When a Si–vacancy defect pair (Si_B–V_N) in h-BN (at the measured lattice, charge -1, spin 1/2, about C2 symmetry, nucleus: B with 3 N at 1.43 to 1.47 Å, 3.02 Å from the atom with the most spin, mean of 2 alike) is calculated with r²SCAN on HSE06 geometries (remark: in a test radical the isotropic part was over 25% off the all-electron value), the isotropic ¹¹B hyperfine coupling a is 3.46 MHz and the axial ¹¹B hyperfine coupling b (A∥ = a + 2b) is 0.66 MHz.